compound	system	theory	product-state length of the newly formed Si–Cl bond [Å]
Si(110), with one H on each top Si atom	reaction Si-H* + SiH3Cl → Si-Cl* + SiH4, 1.25 nm² cell	r2SCAN+rVV10	2.09